DFT results

1. Mo₂FeTlO₈ (space group P-3): derived from Berry phases for the Born charges (r²SCAN+U) largest principal Born charge of Mo 4.66 e